* 6-layer stack of InSe in AbbA BccB AbbA BccB AbbA BccB stacking, registry given bottom first, anions in caps: rev-vdW-DF2 (remark: not checked against measurements) spacing between the facing atomic planes of layers 1 and 2 (from the bottom) 3.013 Å, spacing between the facing atomic planes of layers 2 and 3 (from the bottom) 3.006 Å, spacing between the facing atomic planes of layers 3 and 4 (from the bottom) 3.004 Å, spacing between the facing atomic planes of layers 4 and 5 (from the bottom) 3.007 Å, spacing between the facing atomic planes of layers 5 and 6 (from the bottom) 3.015 Å
* monoclinic (P21/c) ZrO2 with Ba on 3.12% of the cation sites and compensating vacancies on 1.56% of the O sites, clamped to the polar phase's (111) plane at +1% biaxial strain, in its own lowest orientation, one quasi-random Zr31BaO63 cell: DFT (PBEsol) (remark: not checked against measurements) energy relative to the polar Pca21 film 17.5 meV per formula unit
* surface of dried amorphous SiO2, with exposed Si atoms under strain and 1.4 free OH per square nanometre, Si atom (bonded to O and 3 C) of intact adsorbed SiMe3(OEt), 0.69 nm⁻² coverage: HSE06 ΔSCF on r2SCAN+rVV10 geometries (remark: not checked against measurements; one small patch, and a learned potential made the glass; the surface is metastable, as it has a lower form) core-level Si 2p3/2 binding-energy shift (relative to Si bonded to O and 3 C in gaseous SiMe3(OEt)) 1.31 eV
* otherwise clean Si(001)-2×1, strained by −1.5% in its plane, reaction BH2* → BH* + H* (decomposition of an adsorbed fragment; the group's H moves to a surface Si atom that is three or more bonds from its site, and its B atom bonds to a surface Si atom that is two bonds from its site) at the two atoms of one dimer (Si-BH2 and Si-H), 2.29 nm² cell: HSE06-D3(BJ)//r2SCAN+rVV10 (remark: r2SCAN+rVV10 missed its lab check on barriers; a lower path may exist; a state with two lone dangling bonds may have a lower, spin-polarized form; the surface rearranged as it relaxed) activation barrier (from the start of the path) 2.04 eV, reverse barrier 2.42 eV